First-principles data

When the YRhAg(130) surface (Cmcm) is calculated with r²SCAN, the meta-GGA (r2SCAN) adsorption energy for *H is -0.703 eV, the E_ads of CO (r2SCAN) is -2.12 eV and the r²SCAN adsorption energy difference ΔE_H − ΔE_CO is 1.42 eV.